C on Ga's site with added H near the interface of Al2O3 on cation-terminated In0.5Ga0.5As(001), 2.9 Å into the In0.5Ga0.5As from interface 1, the upper cation-terminated (001) face of In0.5Ga0.5As against Al2O3 | r²SCAN (remark: one site in one model; one charge is only metastable; includes a wider rearrangement of the stack; the defect moves or rebonds away from this site; the same calculation in HSE06 missed its lab check) | thermodynamic charge transition level ε(+2/0) referenced to the In0.5Ga0.5As valence band maximum -0.10 eV | thermodynamic charge transition level ε(+1/0) referenced to the In0.5Ga0.5As valence band maximum -0.63 eV | thermodynamic charge transition level ε(0/-1) referenced to the In0.5Ga0.5As valence band maximum 1.64 eV | thermodynamic charge transition level ε(0/-2) referenced to the In0.5Ga0.5As valence band maximum 1.07 eV